First-principles data

formula  space group  system  theory  formation energy [eV per atom]
monoclinic InTiWN2  #12  -  r2SCAN  -0.92
tetragonal RhPt3Zn4  #123  -  r2SCAN  -0.59
trigonal CaPd5C3  #147  -  r2SCAN  -0.12
monoclinic KNaTi2Te4  #13  -  r2SCAN  -1.00
rhombohedral HfNbNi2  #160  -  r2SCAN  -0.30
HfRu5Cu2  P3  no spin  r2SCAN  -0.05
TiTaF7  Cm  -  r²SCAN+U+rVV10  -3.40
orthorhombic Tb2FeCoSi2  #31  -  r2SCAN  -0.59
Zn2O(CN2)  P-4m2  -  r²SCAN+rVV10  -0.66
trigonal ZrTi2S6  #162  -  rev-vdW-DF2  -1.46
orthorhombic Mg2FeO2(BO3)  #55  -  r²SCAN+U  -2.64
hexagonal Ti4Mn2C5As  #194  -  PBEsol  -0.66